Computed values

## hexagonal BN, Be–Al complex (Be_B–Al_B), at the measured lattice, charge 0, spin 1/2, about C1 symmetry, nucleus: N with 2 B at 1.41 Å and 1 Be at 1.55 Å, 2.55 Å from the atom with the most spin
PBEsol on HSE06 geometries results
¹⁴N isotropic hyperfine coupling constant: 6.74 MHz
dipolar hyperfine coupling T of ¹⁴N (A∥ = A_iso + 2T): 4.52 MHz
C_Q(¹⁴N): -1.69 MHz
site spin magnetisation (Voronoi-cell integration): 0.081 electrons

## wurtzite AlN, Zn–Hf complex (Zn_Al–Hf_Al), charge +1, spin 1/2, about Cs symmetry, nucleus: N with 3 Al at 1.85 to 1.88 Å and 1 Zn at 1.96 Å, 3.31 Å from the atom with the most spin, mean of 2 alike
PBEsol on HSE06 geometries results
¹⁴N isotropic hyperfine coupling constant: 1.66 MHz
dipolar hyperfine coupling T of ¹⁴N (A∥ = A_iso + 2T): 3.34 MHz
C_Q(¹⁴N): 1.10 MHz
site spin magnetisation (Voronoi-cell integration): 0.066 electrons

## wurtzite GaN (space group P6_3mc, #186), F–Li complex (F_i–Li_Ga), charge -2, spin 1/2, about Cs symmetry, nucleus: N with 3 Ga at 1.88 to 1.93 Å, with the most spin
r2SCAN on HSE06 geometries results
remark: in a test radical the isotropic part was over 25% off the all-electron value
¹⁴N isotropic hyperfine coupling constant: 60.6 MHz
dipolar hyperfine coupling T of ¹⁴N (A∥ = A_iso + 2T): 38.6 MHz